Calculated properties

ωB97M-V/SMD//B3LYP-D4 gives the second intermediate in the aqueous cleavage of the Si-Si bond of SiH2(OH)-SiH2SiH3 (a cluster model of silicon) by F⁻ (3 further explicit waters, etchant at 1 mol/L, associative path; at this point: with the bond broken and a new group on the center) a central Si atomic charge (IAO) of 1.44 e, an IAO charge on the leaving Si of -0.37 e and a Si-F WBO (newly formed bond) of 0.60.
r2SCAN+rVV10 predicts that a 5-atom Ru cluster on the bare NiAl(110) surface (lowest-energy 3D or upright configuration) (remark: its magnetic state differs between methods) has a minimum Ru-Ru interatomic distance in the cluster of 2.49 angstrom, a d_min to surface Ni of 2.40 angstrom, a qB(cluster) of -2.14 e, a net Hirshfeld spin moment of the cluster of 6.4 Bohr magnetons and a cluster–support adhesion energy, E_adh (gas-phase cluster fixed in the adsorbed geometry as reference, positive for binding) of 11.21 eV.
transition-state theory with Eckart tunneling on PW6B95-D3(BJ)//ωB97X-D3(BJ) predicts that the gas-phase reaction SiH(CH3)3 + HCl → SiHCl(CH3)2 + CH4 (remark: the same calculation in ωB97M-V missed its lab check on rates) has a log10 k at 100 °C (high-pressure limit, k in cm³ molecule⁻¹ s⁻¹) of -33.3, a log10 k at 200 °C (high-pressure limit, k in cm³ molecule⁻¹ s⁻¹) of -29.0, a log10 k at 300 °C (high-pressure limit, k in cm³ molecule⁻¹ s⁻¹) of -26.2 and a log10 k at 400 °C (high-pressure limit, k in cm³ molecule⁻¹ s⁻¹) of -24.2.
HISS gives near-interface N_O in an a-Al2O3/a-InGaZnO4 stack (2.5 Å from interface 1 on the amorphous InGaZnO4 side) (remark: one site in one model; a nearby site is lower; a lower state of another sort isn't counted; includes a wider rearrangement of the stack; the same calculation in HSE06 missed its lab check) an ε(+2/+1) − E_VBM, a-InGaZnO4 of 2.55 eV.
B2GP-PLYP-D3(BJ)//ωB97X-D3(BJ) predicts that the gas-phase dissociative ionization e⁻ + AlMe(NHMe) → Al(NHMe) + CH3⁺ + 2 e⁻ (remark: not checked against measurements) has a minimum energy thermochemically required for the reaction at 0 K of 11.44 eV.
rev-vdW-DF2 predicts that the surface reaction CO2* → CO* + O* on the Si-terminated PtSi(011) surface (axes b < a < c) (remark: this method missed its lab check) has a forward activation barrier from the adsorbed reactant of 0.35 eV and a transition-state energy relative to the gas-phase reactant of -0.14 eV.
r2SCAN + one-dimensional multiphonon theory with HSE06 coupling predicts that a carbon dopant on a nitrogen site (CN) in beta-silicon nitride (N site with 3 Si ligands, mean bond length 1.73 Å, net spin moment 1 μB when the charge is 0 and 0 μB when it is -1, metastable geometry at charge -1) (remark: from an extrapolated curve; other routes probably dominate; such values missed their lab check badly, and real capture can be far faster) has a σp(T = 300 K) for direct multiphonon capture of a hole at a defect of charge -1 of 1.7e-16 cm².
r2SCAN+rVV10 gives Ru adatom on Rh(2 ML)/Ru(0001), pseudomorphic (remark: this method missed its lab check on metal adatoms; the program warned about an electronic state; functionals disagree on its spin; the slab's magnetism may be an artefact; the added element's arrangement is assumed) an adatom adsorption energy, E_ads = E(slab+atom) − E(slab) − E(atom) of -4.833 eV.
RPBE predicts that substitutional silicon (SiFe) in alpha-iron (remark: this method missed its lab check) has a formation energy change ΔE_form for a -1.5% hydrostatic change in cell volume of 20 meV, a formation energy change ΔE_form for a +1.5% hydrostatic change in cell volume of -30 meV, a ΔEf at -2% biaxial strain in the (110) plane of 26 meV, a ΔEf at +2% biaxial strain in the (110) plane of -46 meV, a change in defect formation energy at -1% strain under uniaxial stress along [100] of 3 meV and a change in defect formation energy at +1% strain under uniaxial stress along [100] of -7 meV.
scalar-relativistic r2SCAN predicts that an isolated pair of neutral Y and Ba atoms (lowest electronic state found, spin-unrestricted) has an expectation value of the S² operator with the atoms 0.8 Å apart of 0.76, an expectation value of the S² operator with the atoms 0.9 Å apart of 3.76, an expectation value of the S² operator with the atoms 1 Å apart of 3.76, an expectation value of the S² operator with the atoms 1.1 Å apart of 3.76, an expectation value of the S² operator with the atoms 1.2 Å apart of 0.77 and an expectation value of the S² operator with the atoms 1.3 Å apart of 8.76.
LDA + Kubo-Greenwood on PBEsol geometries predicts that randomly placed P atoms on Si sites in CoSi2 (space group Fm-3m) (2.9 per 100 lattice sites, or 4% of the Si sites, atoms at rest, averaged over directions) (remark: not checked against measurements; the extrapolation to zero broadening is over 20% unsure; may be somewhat high, as the method gives the perfect crystal a resistivity too) has a residual resistivity ρ0 of 2.5 uOhm cm and a concentration-normalised residual resistivity of the defects of 0.86 μΩ cm per % of sites.
ωB97X-D3(BJ) gives gaseous InMe2Et (name: ethyldimethylindium) a Hirshfeld charge on In of 0.59 e, a Hirshfeld charge per methyl ligand of -0.20 e and a Hirshfeld fragment charge of C2H5 of -0.19 e.
HSE06 on r2SCAN+rVV10 geometries predicts that a freestanding (010)-oriented ZrO2 thin film 8 cation layers thick, cut from the ferroelectric orthorhombic Pca2_1 phase (bulk P along [001], 2 surface oxygen per face per 27 Å² cell replaced, each by 2 fluorine atoms) (remark: this method missed its lab check; the k-mesh can miss a band edge) has an ionization energy from the bulk VBM averaged over both surfaces of 8.65 eV.
DFT-HSE06 gives a Si dangling bond (three Si back bonds) near the interface of La-doped HfO2/SiO2/Si(001) (0.7 Å below the upper SiO2/Si(001) interface (interface 1), in the Si) (remark: one site in one model; this method failed its lab check) an effective correlation energy U_eff at charge state 0 of 0.86 eV.
r2SCAN+rVV10//rev-vdW-DF2 predicts that the reaction TaBr5(g) + 9 SiH3Cl(g) → TaSi2(s) + 5/2 SiBr2(g) + 9/2 SiCl2(g) + 27/2 H2(g) (remark: this method missed its lab check, putting depositions too far uphill) has a reaction energy (electronic) of 9.98 eV, a Gibbs free energy of reaction at 200 °C and 1 bar partial pressure of each gas of 3.01 eV, a Gibbs free energy of reaction at 300 °C and 1 bar partial pressure of each gas of 1.73 eV and a Gibbs free energy of reaction at 400 °C and 1 bar partial pressure of each gas of 0.42 eV.
r2SCAN+rVV10 gives Be-doped rocksalt Al0.75Sc0.25N with 12.5% cation substitution and charge-compensating vacancies on 4.17% of the nitrogen sites (stress-free, Al30Sc12Be6N46 SQS supercell, one configuration) a cell volume normalised by the number of cation sites of 18.29 Å3.
ωB97M-V//ωB97X-D3(BJ) gives the gas-phase dissociative ionization e⁻ + RuF5 → RuF4 + F⁺ + 2 e⁻ (remark: not checked against measurements) a minimum energy thermochemically required for the reaction at 0 K of 19.91 eV.
(RPA+rSE)@PBEsol//r2SCAN+rVV10 predicts that the reaction HCl(g) → HCl(surface, split or whole) on hydroxylated wurtzite ZnO(0001) with 5.6 bridging OH per nm², after adsorbing 7.4 HCl per nm² (1.08 nm^2 surface supercell) (remark: not checked against measurements; a rebuilt layer, which a real surface needn't reach; the polar slab has an unscreened field) has a mean energy of reaction for building up this coverage from zero of -1.44 eV.
optB88-vdW//r2SCAN+rVV10 gives the reaction OctSH → C8H17S* + H* (by S-H scission, with the H going to the surface's N; OctSH = 1-octanethiol) on clean TiN (100) facet (simulation cell cross-section 1.78 nm²) (remark: not checked against measurements) an energy change of reaction from isolated reactants to adsorbed products of -1.53 eV.
DFT-HSE06 gives a niobium dopant on an indium site (NbIn) in cubic indium oxide (minimum-energy configuration at every charge state) (remark: not checked against measurements) a lowest principal value of the force dipole tensor at defect charge q = +2, Fermi level at the top of the valence band (positive when it dilates the crystal) of -2.6 eV, a second-largest principal value of the elastic dipole tensor Pij at q = +2 with the Fermi level at the valence band edge (positive sign for expansion) of -2.4 eV and a largest eigenvalue of the defect force-dipole tensor at charge +2, with the Fermi level at the valence band edge (positive when the defect expands the lattice) of -1.5 eV.
HSE06-D3(BJ)//r2SCAN+rVV10 predicts that the reaction InCH3(g) → InCH3* (adsorption of a growth species) on clean AlN(11-20) surface (slab area 1.07 nm² per cell) (remark: its k-points omit Γ, so the gap may be too wide) has a theoretical gap of the thin slab with its surface states (before adsorption) of 4.74 eV, a highest occupied level of the slab (before adsorption, relative to vacuum) of -6.54 eV, a lowest unoccupied level of the slab (before adsorption, relative to vacuum) of -1.80 eV, a theoretical gap of the thin slab with its surface states (with the molecule adsorbed) of 3.46 eV, a highest occupied level of the slab (with the molecule adsorbed, relative to vacuum) of -5.66 eV and a lowest unoccupied level of the slab (with the molecule adsorbed, relative to vacuum) of -2.20 eV.
PBE0-D3(BJ) gives the gas-phase reaction PBr3 + NH3 → PBr2(NH2) + HBr an imaginary frequency of the transition state (absolute value) of 300 cm^-1, a N-H distance of the breaking bond at the TS of 1.217 angstrom, a P-Br distance of the breaking bond at the TS of 3.279 angstrom, a forming Br-H bond length in the transition state of 1.753 angstrom and a forming P-N bond length in the transition state of 1.794 angstrom.
rev-vdW-DF2//r2SCAN+rVV10 predicts that the reaction Cl* + H* → HCl(g) (recombinative desorption) at the two atoms of one dimer (Si-Cl and Si-H) on H-terminated Si0.5Ge0.5(001)-(2×1) apart from the reaction site (periodic surface cell, 2.46 nm²) (remark: not checked against measurements; one random arrangement of the alloy) has a reaction energy to the separated products of 2.72 eV.
optB88-vdW//rev-vdW-DF2 predicts that adsorbed MoOBr3 on the Mo–Si-terminated t-MoSi2(110) surface (t = tetragonal) (remark: the same calculation in rev-vdW-DF2 missed its lab check) has an adsorption energy ΔE_ads (exothermic negative) of -4.89 eV and a ΔEf [Mo(s), HBr(g), H2O(g), H2(g) reference] of -5.92 eV.